DFT results

| Formula | Space group | Functional | Result |
|---|---|---|---|
| Ni3OF5 | Pmn21 | DFT-HSE06 | calculated smallest valence-to-conduction band separation at the same k-point 2.85 eV |
| HfTe2S6 | C2/m | DFT-HSE06 | calculated smallest valence-to-conduction band separation at the same k-point 1.56 eV; calculated fundamental gap including spin–orbit effects 1.32 eV; calculated direct band gap with SOC 1.41 eV |
| Co3Rb8O8 | C2/m | DFT-HSE06 | calculated smallest valence-to-conduction band separation at the same k-point 3.40 eV |
| Ta2MgN3 | P63/mcm | DFT-HSE06 | calculated smallest valence-to-conduction band separation at the same k-point 0.16 eV; calculated fundamental gap including spin–orbit effects 0.00 eV |
| Ba2Sr5B4S13 | C2/c | DFT-HSE06 | calculated smallest valence-to-conduction band separation at the same k-point 3.51 eV; calculated fundamental gap including spin–orbit effects 3.49 eV |
| TaThLa2O6Cl3 | Pm | DFT-r2SCAN | calculated smallest valence-to-conduction band separation at the same k-point 4.72 eV; calculated fundamental gap including spin–orbit effects 4.64 eV |
| TiYS3 | Pnma | DFT-HSE06 | calculated smallest valence-to-conduction band separation at the same k-point 1.53 eV |
| K2LiBi | Cmcm | DFT-HSE06 | calculated smallest valence-to-conduction band separation at the same k-point 1.02 eV; calculated fundamental gap including spin–orbit effects 0.55 eV; calculated direct band gap with SOC 0.57 eV |